Calculated properties

Calculations on SnRh3 (Pm-3m) with HSE06 hybrid DFT yield a min. optical phonon freq. at Γ (imag. as negative) of 136.3 cm^-1. With MACE-MPA-0 (machine-learned potential), we obtain for CuRh2Hf (P4/mmm) a min. optical phonon freq. at Γ (imag. as negative) of 121.5 cm^-1. Calculations on Ti2Ta2CN (P-3m1) with DFT (PBEsol) yield a min. optical phonon freq. at Γ (imag. as negative) of 51.38 cm^-1. Calculations on ordered GaSe0.75S0.25 (Cm) with PET-OMAD-S+D3(BJ) (machine-learned potential) yield a min. optical phonon freq. at Γ (imag. as negative) of 52.53 cm^-1. Calculations on 8H-silicon carbide (+1% biaxial strain in the (0001) plane) with r2SCAN meta-GGA yield a min. optical phonon freq. at Γ (imag. as negative) of 115.2 cm^-1, an average lattice thermal conductivity at 300 K of 306.8 W m⁻¹ K⁻¹, a κL perpendicular to c at 300 K of 344.6 W m⁻¹ K⁻¹, a lattice thermal conductivity in the c direction at 300 K of 231.2 W m⁻¹ K⁻¹ and a mean phonon thermal conductivity κph at 300 K, excluding phonon-isotope scattering of 342.8 W m⁻¹ K⁻¹. Experimentally, unstrained SiC (4H, P63mc) has a thermal conductivity of 345 W/(m K) (single crystal, along c, 300 K, semi-insulating). Experimentally, unstrained SiC (phase not stated) has a thermal conductivity of 4.9 W/(cm K), or 490 W/(m K) (substrate). Experimentally, unstrained SiC (α, P63mc) has a thermal conductivity of 490 W/(m K) (in the basal plane). Calculations on Nb2PdS4Se2 (C2/m) (+0.5% uniaxial strain along [010]) with r2SCAN+D3(BJ) yield a min. optical phonon freq. at Γ (imag. as negative) of 78.60 cm^-1. With r2SCAN meta-GGA, we obtain for Ni2In2Te (P-6m2) a min. optical phonon freq. at Γ (imag. as negative) of 45.69 cm^-1. With DFT (PBEsol), we obtain for Mg2V2O7 (C2/m) a min. optical phonon freq. at Γ (imag. as negative) of 75.41 cm^-1, an average high-frequency dielectric constant of 4.416 and a static refractive index n(0) averaged over directions of 2.101. Calculations on ordered Ba0.5Sr0.25Ca0.25O (P2/m) with r2SCAN meta-GGA yield a min. optical phonon freq. at Γ (imag. as negative) of 63.16 cm^-1. With HSE06 hybrid DFT, we obtain for ZrNiO3 (R-3) a min. optical phonon freq. at Γ (imag. as negative) of 168.5 cm^-1. Calculations on PdRuSc2 (P4/mmm) with HSE06 hybrid DFT yield a min. optical phonon freq. at Γ (imag. as negative) of 132.3 cm^-1. With HSE06 hybrid DFT, we obtain for ordered In0.25Ga0.75P0.25Sb0.75 (Pmm2) a min. optical phonon freq. at Γ (imag. as negative) of 42.39 cm^-1. Calculations on wurtzite cadmium telluride (at 4 GPa) with DFT-LDA yield a min. optical phonon freq. at Γ (imag. as negative) of 15.66 cm^-1. With SCAN, we obtain for Al2AsSb (P-4m2) a min. optical phonon freq. at Γ (imag. as negative) of 88.27 cm^-1. Calculations on Sn3SSe5 (R3) (+2.4% shear strain between [1-100] and [11-20]) with r2SCAN+D3(BJ) yield a min. optical phonon freq. at Γ (imag. as negative) of 64.05 cm^-1. Calculations on ScAgO (P4/nmm) (on the lattice of LuAgO) with r2SCAN meta-GGA yield a min. optical phonon freq. at Γ (imag. as negative) of 22.48 cm^-1.